First-principles data

TS2, oxidation of Si-Sn by H2O2 in water, cluster SiF3-SnH3 (model of SiGeSn), 3 further explicit waters, etchant at 1 mol/L, multistep oxidation; at this point: Si-O forms; B3LYP-D4/C-PCM; Si-Sn distance (bond to the leaving group) 2.612 Å; magnitude of the imaginary frequency 35 cm-1; Si-O distance (forming bond) 2.704 Å; angle between the forming bond and the bond to the leaving group 81 degrees